Simulation summary

With r2SCAN with HSE06 band edges, we obtain for V3Pt on GaAs(001) (remark: this method failed its lab check) an electron barrier of 0.65 eV and a hole barrier of 0.57 eV.